Calculated properties

Crystal; Symmetry; Case; Functional; Remark; Result
2H-AlN; -; C_N–Be_Al center, charge -1, spin 1/2, about C3v symmetry, nucleus: N with 4 Al at 1.88 to 1.93 Å, 3.02 Å from the atom with the most spin, mean of 3 alike; HSE06; -; "principal ¹⁴N hyperfine value (smallest in size) 4.40 MHz; principal ¹⁴N hyperfine value (middle in size) 4.45 MHz; principal ¹⁴N hyperfine value (largest in size) 9.50 MHz; core-polarization part of the isotropic ¹⁴N hyperfine coupling -1.50 MHz"
rutile (TiO2); -; Co_Ti, charge +1, spin 1, about C1 symmetry, nucleus: O with 3 Ti at 1.93 to 1.98 Å, 2.81 Å from the atom with the most spin; HSE06; this charge is never the stable one; net p spin on the atom (in its PAW sphere) 0.016 electrons
diamond cubic Si; Fd-3m; As on Si's site next to Se on Si's site, charge 0, spin 1/2, about C3v symmetry, nucleus: Se with 3 Si at 2.41 Å, part of the defect, 2.41 Å from the atom with the most spin; r2SCAN on HSE06 geometries; probably depends on the cell's size; net spin on the atom (in its Voronoi cell) 0.017 electrons
GaSb; F-43m; (110) biaxial tension, equal in-plane strains, zero out-of-plane normal stress; r2SCAN; -; "mean in-plane true stress (at 12% biaxial strain) 8.49 GPa; mean in-plane true stress (at 14% biaxial strain) 8.91 GPa; mean in-plane true stress (at 16% biaxial strain) 9.12 GPa; mean in-plane true stress (at 18% biaxial strain) 9.08 GPa"
a-InGaO (In:Ga = 2:1); -; "O atom (bonded to 2 In and 1 Ga; to 3 In and 1 Ga without the defect; 3.43 Å from the defect) at interstitial H (charge +1; as a hydroxyl; nearest metals In at 2.3 Å, In at 2.5 Å, In at 2.8 Å, In at 2.8 Å and In at 2.8 Å)"; LAK on r2SCAN geometries; "such values missed their lab check; a learned potential made the glass"; quadrupole coupling C_Q of ¹⁷O 4.69 MHz
amorphous Ga-Zn oxide (Ga:Zn = 5:1); -; "O atom (neighbours Ga at 1.94 Å (which has 4 O), Ga at 1.97 Å (5 O), Ga at 2.07 Å (5 O); 2.23 Å from the defect) at an O vacancy holding one H (charge +1; as H on metal; the missing O was bonded to 3 Ga; nearest metals Ga at 1.8 Å, Ga at 1.8 Å, Ga at 2.0 Å, Zn at 2.9 Å and Ga at 3.0 Å)"; r2SCAN; "not checked against measurements; a learned potential made the glass; without the cell's charged background, about 0.2 eV higher per unit of positive charge; with the core hole its sign may differ"; "initial-state O 1s binding-energy shift (relative to its element's mean in the defect-free film) 0.22 eV; initial-state O 1s binding-energy shift (relative to the same atom without the defect) 0.49 eV"
a-InZnO (In:Zn = 2:1); -; In atom (bonded to 5 O at 2.10 to 2.17 Å), non-defective cell, melt-quench realization 5; HSE06 on r2SCAN geometries; "such values missed their lab check, which had only other elements; a learned potential made the glass; the sign means little, as η is near 1"; quadrupole coupling C_Q of ¹¹⁵In 221 MHz
OH-terminated amorphous SiO2 (4.1 OH nm⁻²); -; "band of the Si-O stretch of O bonded to Hf and Si (mixed with the antisymmetric Hf-O stretch of O bonded to Hf and Si; the lower in wavenumber of 2 such; one mode per cell) at the reacting site before the step (O)2HfCl2* + H2O → (O)2HfCl(OH)* + HCl (earlier: HfCl4 binds at O-H and loses Cl as HCl, then the grafted group loses Cl as HCl to another O-H), 1.5 nm² supercell"; rev-vdW-DF2; "not checked against measurements; one small patch, and a learned potential made the glass"; infrared intensity (per cell, field normal to the surface) 18 km/mol
TiTaN2; I41/amd; H trapped at a vacancy of Ti, H next to 1 N, host N displaced off the lattice sites, including the vacancy's formation, H taken from H2 gas, removed Ti referred to the pure element; RPBE on rescaled r2SCAN geometries; "not checked against measurements; the real crystal is probably full of vacancies, unlike this ideal one"; "solution energy (without zero-point energy) 2.16 eV; solution energy (with zero-point energy from r2SCAN) 2.37 eV"
amorphous indium gallium zinc oxide with an atomic ratio of In:Ga:Zn = 2:3:1; -; "O atom (neighbours Ga at 1.90 Å (which has 3 O), In at 2.15 Å (6 O), In at 2.20 Å (5 O); 3.25 Å from the defect) at an O vacancy (charge 0; the missing O was bonded to 2 Ga and 1 Zn; nearest metals Ga at 1.6 Å, Ga at 1.7 Å, Zn at 2.7 Å, Ga at 3.4 Å and Zn at 3.5 Å)"; LAK on r2SCAN geometries; "such values missed their lab check; a learned potential made the glass"; "quadrupole coupling C_Q of ¹⁷O 4.58 MHz; field-gradient asymmetry η 0.43"
Si3H8* → SiH3SiHSiH3* + H* on F-precovered, Si-terminated Mo3Si(110) (14.8 F/nm²); -; 1.35 nm² surface supercell; harmonic transition-state theory on r2SCAN+rVV10//rev-vdW-DF2; "the same calculation in rev-vdW-DF2 missed its lab check on clean surfaces' barriers; the surface itself rearranges; counts from the reactant's rearranged layer; may include a further rebuilding of the surface"; log10 of the reaction probability per collision from the gas (300 °C, if the layer doesn't block it) -10.4
pristine molybdenum (110) surface; -; one impact of a neutral 50 eV Ar atom, angle to normal: 55°, impact parameters: 1.28 Å and 1.59 Å (two top-layer Mo atoms), slab temperature: 0 K, time: at max. force on projectile; r2SCAN+rVV10 on r2SCAN geometries; "not checked against measurements; one trajectory, not a mean"; potential energy (relative to the slab at rest and the projectile far away) 12.25 eV
2H-MoTe2; P6_3/mmc; Cd_Mo; r2SCAN+rVV10 with HSE06 band edges; -; "zero phonon line (hole capture at charge -1) 0.64 eV; relaxation energy (hole capture at charge -1) 0.11 eV; mean phonon energy (hole capture at charge -1) 14 meV; lower bound on the Huang Rhys factor (hole capture at charge -1) 8.3; classical barrier to nonradiative capture (hole capture at charge -1) 0.63 eV; emission width at 300 K (hole capture at charge -1) 0.18 eV"
cubic BN; -; S_i migration, path: the lowest for long-range travel, charge 0; r2SCAN; not checked against measurements; "lowest principal value of the saddle's elastic dipole less the ground state's orientation average (positive if it expands the crystal) -24.6 eV; middle principal value of the saddle's elastic dipole less the ground state's orientation average (positive if it expands the crystal) 5.1 eV; highest principal value of the saddle's elastic dipole less the ground state's orientation average (positive if it expands the crystal) 16.9 eV"
F transport along the coincidence interface of Rh(111) with α-Al2O3(0001), Al-terminated; -; 3:1 surface unit cells, twist angle 30°, in-plane strain in Al2O3 of -2.2% and -2.2%; RPBE; "the same calculation in r2SCAN missed its lab check; an idealized interface; some host atoms leave their sites in the lowest form; the cell's two interfaces act on each other across the thin layer"; energy of the interstitial F above the most stable state of F there 1.89 eV
thermal ALD of Cu on Cu(111) from Cu(hfac)2, then O2; -; doses: 10 Pa for 2 s then 100 Pa for 10 s, with 5 s purges, hfac: hexafluoroacetylacetonate; a mean-field microkinetic model on RPBE//rev-vdW-DF2 (worse than guessing on published processes); "this model missed its lab check; the growth of metal is probably false, as such processes give oxides; the precursor already loosens a ligand as it lands; the model has no sink for the precursor's carbon, so any that stays limits growth; saturation is unsure, as dense layers rebuild the surface; no growth of Cu; that may be false, as this functional puts deposition too far uphill"; net Cu growth per cycle (400 °C) 0.00 atoms/nm²